Computed values

[PBEsol] WP2 [Cmc21], (010) surface, 11.2 Å film (remark: doubtful: it includes the strain energy of another functional's geometry): γ_surf = 1.70 J/m^2
[SevenNet-l3i5 (machine-learned potential)] PbTi3O8 [Cmmm], neutral O vacancy (next to 1 Pb and 2 Ti), 24-atom cell, from the pure elements: defect formation enthalpy ΔHf = 1.37 eV
[LDA] Cu2Sb-type MnAlGe [P4/nmm]: magnetic moment per atom = 0.56 Bohr magnetons per atom [expt.: saturation moment per atom = 0.567 μB (Cu2Sb type, spontaneous moment)]
[PBEsol] O2V, slab model of the (100) surface, thickness ≈ 11 Å, Se substituted for the outermost O: calculated energy band gap = 0.00 eV
[PBEsol] WC-type NNb, neutral B in an interstitial position (B(i)), supercell size: 36 atoms, chemical potential limit: N-rich: defect formation enthalpy ΔHf = 4.24 eV
[PBEsol] CoV2O6 [C2/m], Ti substituting for V, 1 in 6 (remark: doubtful: this method may have relaxed the cell to another structure than the given one): a = 9.873 Å, b-axis lattice constant = 3.230 Å, unit cell dimension c = 7.060 Å, average distance from the dopant site to its 4 nearest neighbors = 1.844 Å
[MACE-MPA-0 (machine-learned potential)] NbO6Sr2Ti [P4/mmm], neutral C in an interstitial position (C(i)), vs. pure elements, 30 atoms/cell: defect formation enthalpy ΔHf = 4.31 eV
[PBE] NbO2(100) surface [C2/m], 12.4 Å thin film: workfunction = 2.92 eV
[PBE] ordered MoSe1.25S0.75 [Cm], Sb substitutional on Mo (SbMo) (site 2 of 4), 1 of 8 replaced: total magnetization of the cell = 1 Bohr magnetons, highest spin moment of any atom = 0.349 Bohr magnetons
[PBEsol] AsGa3P2(11-20) surface [P3m1], 3.9 Å thin film: electron affinity χ = 3.77 eV
[PBE] ordered Ge1.5Si1.5N4 [C2], O substitutional on N (ON) (site 1 of 4), x_O = 12.5%: calculated HOMO-LUMO gap = 0.000 eV
[PBE+D3(BJ)] AsAuBiCl [R3m], ultrathin sheet, number of layers: 2: N(E) within ~0.2 eV of EF = 0.629 states/eV per atom
[HSE06@PBE] PbSe, slab model of the (110) surface, thickness ≈ 9 Å, Mg substituted for the outermost Pb: calculated energy band gap = 1.75 eV
[PBE+D3(BJ)] Nb2O3Se [P3m1], Ta substitutional on Nb (TaNb) (3-fold site), 12.5% Ta-doped, at a (0001) biaxial strain of -3% (ordered structure's axes): a = 2.973 Å
[PBEsol] ordered Mg0.8Cd0.2S [I-4m2]: formation energy from the elements = -1.25 eV per atom
[PBE+D3(BJ)] BiSbTe3 [Cm]: formation energy from the elements = -0.18 eV per atom
[PBE] ordered In0.75Ga0.25Te(100) surface [I-42m], 4.1 Å thin film: calculated energy band gap = 0.39 eV
[r2SCAN] zincblende CTa(110) surface, 6.8 Å thin film: ionization potential = 4.33 eV
[SCAN] BP [P63/mmc] (remark: doubtful: the gap is so narrow that the bands may be inverted): harmonic average of the effective mass of holes over crystal directions = 0.264 m_e
[PET-OMAD-S (machine-learned potential)] TiNbGe4 [F222], (110) surface, 8.6 Å film: γ_surf = 1.97 J/m^2
[PBEsol] ordered Sb2Se1.5Te1.5 [C2/m]: VRH shear modulus G = 20.98 GPa, Young's modulus (Voigt–Reuss–Hill average) = 52.08 GPa
[r2SCAN] orthorhombic Ag3Sn(100) surface, 7.1 Å thin film (remark: doubtful: the k-mesh, or the interpolation on it, may be too coarse): N(E) within ~0.2 eV of EF = 0.284 states/eV per atom
[PBEsol] bromellite (BeO), (10-10) slab, 7.0 Å thin film: average nearest-neighbor distance ⟨dNN⟩ = 1.567 Å, distance between the top and bottom atomic planes of the slab = 5.365 Å, min. internuclear distance = 1.502 Å
[r2SCAN] hcp Co [P63/mmc], (0001) surface, 14.1 Å film: magnetic moment per atom = 1.80 Bohr magnetons per atom